Simulation summary

PBEsol ΔSCF on r²SCAN+rVV10 geometries predicts that a Cl atom (bonded to 3 W of the surface; one of 2 alike) of the adsorbed product of the step MoCl4* → MoCl3* + Cl* (earlier: MoCl5 dissociates at its bond to Cl) on adsorbate-free W (110) facet (surface coverage 0.88 nm⁻²) (remark: not checked against measurements; the product may have lower forms) has a ΔBE(Cl 2p3/2) vs. Cl bonded to H in HCl(g) (adsorbate-free surface work function Φ added) of -2.92 eV. r²SCAN with semicore states gives a Ga atom (bonded to 4 O at 1.81 to 1.91 Å) in InGaZnO4 with an amorphous structure (pristine, quenched model 8) (remark: such values missed their lab check; a learned potential made the glass) a ⁷¹Ga C_Q of -21.8 MHz.